PBEsol run on Ni3Fe [Pmmn] finished: lattice constant a = 3.996 Å, lattice constant b = 4.936 Å, lattice constant c = 4.286 Å, density = 9.111 g/cm³, mean distance to the nearest neighbour = 2.450 Å, shortest distance between two atoms = 2.447 Å
PBE+D3(BJ) run on PtTe [No. 166], nanosheet, number of layers: 1 finished: mean distance to the nearest neighbour = 2.604 Å, height between the outermost atoms = 4.036 Å, lattice constant a = 3.940 Å
HSE06 run on SnCdSrH₂(11-20) [No. 156], 14.2-Å-thick slab finished: calculated band gap = 0.64 eV
PBEsol run on ZrS [P63/mmc], (10-10) surface, 5.8 Å film finished: work function = 3.77 eV
PBE+rVV10L run on Sn₃SSe₅ [No. 146], nanosheet, thickness of 2 layers (remark: doubtful) finished: electron affinity = 5.36 eV
PBEsol run on ordered Hf₀.₅Zr₀.₅SiSe₀.₅S₀.₅ [No. 99] finished: volume = 17.2 Å³/atom
GLLB-SC run on orthorhombic SnSe [No. 62] finished: calculated band gap = 1.15 eV; vs observed: band gap 0.9 eV (orthorhombic)
PBEsol run on SbAs(11-20) [No. 160], 6.1-Å-thick slab finished: ionization energy = 4.72 eV
r²SCAN run on Ag2GeS3 [Cmc21] finished: formation energy = -0.30 eV/atom; vs observed: formation enthalpy -198 kJ/mol (298 K, EMF)
r²SCAN run on chalcopyrite GaCuTe₂(110), 6.4-Å-thick slab finished: mean distance to the nearest neighbour = 2.546 Å, distance between the film's outermost nuclei = 4.861 Å, shortest distance between two atoms = 2.515 Å
PET-MAD-S 1.6 (machine-learned potential) run on BiAlW(100) [No. 107], 7.0-Å-thick slab (remark: doubtful: the cells may differ in a second way, such as a distortion that only some of them made, so their differences needn't come from the stated change) finished: surface energy = 0.28 J/m2
PBE run on BN, nanosheet finished: ionization energy = 5.84 eV
LDA run on LaSbTe(101) [No. 129], 7.9-Å-thick slab finished: electron affinity = 4.94 eV
optB88-vdW run on WS₂ [No. 194], nanosheet, thickness of 2 layers finished: calculated smallest direct gap = 1.889 eV; vs observed: bulk WS2 (P63/mmc): smallest direct gap 2.0 eV (300 K, A exciton transition energy, exciton binding not added)
LDA run on SrAg2Si2 [I4/mmm], (100) surface, 4.3 Å film finished: surface energy = 1.18 J/m2
PBE+D3(BJ) run on ordered In₀.₅Ga₀.₅Se [No. 160], nanosheet, number of layers: 1 (remark: doubtful) finished: electron affinity = 4.48 eV
r²SCAN run on Mg3ZnO4 [Cmmm], neutral Zn vacancy, 32-atom cell finished: mean outward shift of the defect site's first shell of neighbours = 0.112 Å, largest shift of a host atom = 0.118 Å
PBEsol run on MgSc2Se4 [I41/amd], P substituting for Se, 1 in 16 finished: lattice constant a = 7.782 Å, lattice constant c = 11.19 Å, mean distance from the doped site to its 4 nearest neighbours = 2.564 Å, change in volume per atom = -0.644 %
PET-OMat-S (machine-learned potential) run on AlTlNi₆N₂ [No. 123] finished: formation energy = -0.10 eV/atom
PBE+D3(BJ) run on WTaS₄ [No. 187], neutral W vacancy (V_W), 24-atom simulation cell, with respect to the elemental phases finished: formation energy = 6.32 eV
MACE-MPA-0 (machine-learned potential) run on Co₂Fe(001) [No. 63], 4.1-Å-thick slab finished: surface energy = 1.99 J/m2
PBE run on half-Heusler FeVSb(110), 10.2-Å-thick slab (remark: doubtful) finished: surface energy = 1.88 J/m2
PBE0 run on cubic perovskite ZrBaO₃, Fe substituting for Zr (Fe_Zr), Fe doping level: 25% (remark: doubtful) finished: calculated widest gap near the Fermi level = 2.024 eV; vs observed: undoped ZrBaO3 (cubic perovskite, Pm-3m): band gap 5.33 eV
PBEsol run on ordered Sn₀.₅Si₀.₅C [No. 156], neutral H in an interstitial position (Hᵢ), 32-atom simulation cell, with respect to the elemental phases finished: formation energy = 2.01 eV